## hexagonal LiTaO2 [P63/mmc]
MACE-MPA-0 (machine-learned potential) results
K0: 172 GPa

## sudovikovite (platinum diselenide)
optB88-vdW results
K0: 41 GPa

## Ti2AlInN [P2/m], 1 + 1 superlattice
PET-OMat-S (machine-learned potential) results
K0: 103 GPa

## Pd2AlCu [Pmmm], 3 + 3 superlattice
SevenNet-0 (machine-learned potential) results
K0: 161 GPa

## tetragonal SnGeO4 [P-421m], superlattice, 2/2 stacking
PBEsol results
K0: 205 GPa

## tetragonal HfBiSb [P4/nmm], superlattice, 1/1 stacking
HSE06 results
K0: 86 GPa

## trigonal Pd2Pt2SiGe [P3m1], superlattice, 1/1 stacking
PET-OMat-S (machine-learned potential) results
K0: 156 GPa

## monoclinic CsKTlGaPb2 [Pm], superlattice, 2/2 stacking
PET-OMat-S (machine-learned potential) results
K0: 14 GPa